Simulation summary

* SrLaIn (#194): DFT-r2SCAN shear elastic modulus 24 GPa, E-modulus 59 GPa
* Al2GeTe (R-3m): r2SCAN+rVV10 crystal density 4.01 g/cc, decomposition energy (negative if stable) 24 meV per atom, cohesion energy 3.74 eV per atom
* Pb₁₆Tm₇ScSb₈O₄₈ (#5): r2SCANh crystal density 9.35 g/cc, decomposition energy (negative if stable) 25 meV per atom
* Nb₆C₅ (#47): DFT-r2SCAN magnetic moment per atom 0.0 μB/atom
* MgBeTe2 (I-42d): DFT-HSE06 calculated E_g 2.9 eV
* Pd₅Se₈ (211) surface (#216): r2SCAN+rVV10 γ_surf 0.6 J m⁻²
* La₄PtCu₃ (#25): DFT-r2SCAN average vacancy-set energy 1.24 eV
* RhCu₃ (112) surface (#139): PET-MAD, on structures that it relaxed and DFT didn't (remark: on (112), next to Cu and Rh) MLIP energy of adjacent coadsorbed H₂O fragments (MLIP-relaxed structures) -0.67 eV